Computed values

At the DFT-r2SCAN level, Ga2Al5P4As3 (space group R3m, no. 160) (+1% biaxial strain in the (10-10) plane) shows an atomic volume of 21.7 Å3/atom. At the MS2 level, InGa2Al3N6 (space group P3m1, no. 156) (-0.75% biaxial strain in the (0001) plane) shows a calculated band-gap energy of 1.22 eV. At the DFT-r2SCAN level, Ag2CdSiSe3Te (space group Cm, no. 8) (at 0.5 GPa) shows a B0 of 50 GPa. At the PET-MAD-S 1.6 (machine-learned potential) level, Pb2ZnSnTe4 (space group P4/mmm, no. 123) shows a B0 of 40 GPa.